DFT results

Q: What does HSE06-D3(BJ)//r2SCAN+rVV10 give for the etch step SF6(g) → 2 F (each on 1 In) + SF4 (near the surface, with no covalent bond to it) (SF6 breaking its S-F bond) on clean InP(110) (lateral cell area of 1.47 nm²) (remark: not checked against measurements; its electronic state is in doubt)?
A: The reaction energy ΔEr from the isolated reactants to the product is -0.56 eV.

Q: What does r2SCAN ΔSCF on r2SCAN+rVV10 geometries give for a C atom (in C9H24N3Zr; bonded to 3 H and C; one of 3 alike) of the adsorbed product of the step O-H* + Zr(NEtMe)4 → O-Zr(NEtMe)3* + HNEtMe on hydroxylated (001) surface of monoclinic ZrO2 with 7.5 bridging OH groups per nm² (θ = 0.93 nm⁻²) (remark: its lab check passed, but had no case like this; the product may have lower forms)?
A: The EB(C 1s) (adsorbate-free surface E_vac = 0, calibrated to one experimental line) is 289.62 eV.

Q: What does DD-PBE0 on HSE06 geometries give for S on O's site next to Sn on Si's site in alpha-quartz SiO2 (P3221) (charge -1, spin 1/2, about C1 symmetry)?
A: The total spin population on the O atoms is 0.30 electrons, the total spin population on the S atoms is 0.28 electrons, the total spin population on the Si atoms is 0.01 electrons and the total spin population on the Sn atoms is 0.41 electrons.

Task: estimate the r2SCAN result for Pt on Ti's site in rutile TiO2 (P42/mnm) (net spin 2 μB at charge +2 and 1 μB at charge +1) (remark: the spin is unsure; depends on the cell's size; the host also self-traps holes; such energies were too low in their lab check).
Answer: vertical valence-band-to-defect transition energy, initial charge +2 0.63 eV